At the DFT-LDA level, a sheet of SnSSe in P2/m (1 layer) shows an electron affinity of 5.76 eV.

According to r²SCAN+rVV10, a freestanding sheet of W3S4Se2 in Cm (2L) (remark: doubtful) has an electron affinity of 3.50 eV.

At the revPBE level, a (0 1 0)-oriented HfZrO4 surface in Cmmm (film 13.8 angstroms in thickness) shows an electron affinity of 3.69 eV.

At the DFT (PBEsol) level, the (100) surface of matlockite (PbFCl) in P4/nmm (4.1 Å film) shows an electron affinity of 3.32 eV.

According to PBE0@PBE, the (110) surface of zinc-blende GaN in F-43m (7.9 Å film) has an electron affinity of 3.55 eV. In the lab, GaN (P63mc) shows an electron affinity of 4.1 eV.

According to DFT (PBEsol), a (0 0 1)-oriented Pb2SeTe surface in P-1 (film 7.3 angstroms in thickness) has an electron affinity of 3.88 eV.

At the HSE06@PBE level, a (11-20)-oriented GaBP2 surface in P3m1 (film 5.2 angstroms in thickness) shows an electron affinity of 5.04 eV.

According to HSE06@PBE, a freestanding sheet of YLuCl6 in C2 (layer number N = 1) has an electron affinity of 2.64 eV.

According to PBE+D3(BJ), a freestanding sheet of paraguanajuatite (Bi2Se3) (2L) has an electron affinity of 5.06 eV.

According to rev-vdW-DF2, a freestanding sheet of Sn2SSe in Amm2 (4L) (remark: doubtful) has an electron affinity of 4.04 eV.

At the DFT (PBEsol) level, the (111) surface of C in Fd-3m (8.2 Å film, hydrogen-capped) shows an electron affinity of 0.82 eV.

According to PBEsol+D3(BJ), a (1 0 0)-oriented Ga2AlAsSb2 surface in Imm2 (film 8.6 angstroms in thickness) has an electron affinity of 4.22 eV.